We ran r2SCAN meta-GGA on Y2Hf3N4 in P-3m1 (species: N2) and found that its energy to give off N2 is 7.67 eV per molecule and its mass that the first step gives off as N2 is 1.3 %.